Simulation summary

PET-MAD-S 1.6 (machine-learned potential) predicts that In8Al2P8BiSb (space group Pm) has a volume of 26.6 Å³ per atom.
MACE-MPA-0 (machine-learned potential) predicts that CaLa2IrO6 (space group R-3) (remark: without LO-TO splitting) has a top optical phonon of 606 cm⁻¹.